Relaxed structures from a DFT study of the reaction SiCl4* → SiCl3* + Cl* on Ru/Si-terminated CsCl-type RuSi(110) precovered with 6.2 CO per nm²

They can include metastable forms and reference structures, such as a clean host or a free molecule. Learned potentials proposed many of the starting structures, and made any amorphous part.

A slab (C6O6Ru32Si32), relaxed in rev-vdW-DF2 with the first 32 atoms held:
76
Lattice="10.1525 0 0 -3.3842 9.5719 0 0 0 25" pbc="T T F"
Ru 0.846 1.196 6
Si 3.384 1.196 6
Ru 5.922 1.196 6
Si 8.46 1.196 6
Si 0 3.59 6
Ru 2.538 3.59 6
Si 5.076 3.59 6
Ru 7.614 3.59 6
Ru -0.846 5.982 6
Si 1.692 5.982 6
Ru 4.23 5.982 6
Si 6.768 5.982 6
Si -1.692 8.375 6
Ru 0.846 8.375 6
Si 3.384 8.375 6
Ru 5.922 8.375 6
Si 0 0 8.072
Ru 2.538 0 8.072
Si 5.076 0 8.072
Ru 7.614 0 8.072
Ru -0.846 2.393 8.072
Si 1.692 2.393 8.072
Ru 4.23 2.393 8.072
Si 6.768 2.393 8.072
Si -1.692 4.786 8.072
Ru 0.846 4.786 8.072
Si 3.384 4.786 8.072
Ru 5.922 4.786 8.072
Ru -2.538 7.179 8.072
Si 0 7.179 8.072
Ru 2.538 7.179 8.072
Si 5.076 7.179 8.072
Ru 2.611 3.537 10.135
Ru 4.278 5.949 10.118
Ru -0.893 6.017 10.118
Si 1.692 5.982 10.133
Ru 0.774 8.429 10.135
Ru 0.82 1.22 10.167
Si 3.385 1.197 10.157
Ru 5.949 1.174 10.167
Si 8.461 1.197 10.163
Si 0.02 3.623 10.159
Si 5.084 3.586 10.167
Ru 7.619 3.586 10.175
Si 6.769 5.983 10.159
Si 3.364 8.342 10.159
Si -1.699 8.38 10.167
Ru 5.918 8.379 10.175
Ru 0.902 4.796 12.074
Ru 2.482 7.168 12.074
Si -0.012 0.036 12.197
Si 1.689 2.438 12.199
Si 6.78 2.357 12.197
Si -1.616 4.828 12.197
Si 5 7.137 12.197
Si 1.695 9.527 12.199
Ru 2.472 0.047 12.316
Ru 4.298 2.35 12.316
Ru 9.271 2.447 12.348
Si 3.367 4.834 12.314
Ru 5.886 4.817 12.303
Si 0.017 7.131 12.315
Ru -2.499 7.152 12.303
Ru 4.266 9.517 12.348
C -0.719 2.492 14.236
C 4.162 2.465 14.212
C 6.193 4.626 14.177
C 7.347 7.344 14.177
C -0.775 9.505 14.212
C 4.101 9.473 14.236
O 6.405 4.5 15.304
O 7.137 7.472 15.304
O -0.618 2.526 15.385
O 4.072 2.548 15.359
O -0.683 9.425 15.359
O 3.999 9.439 15.385
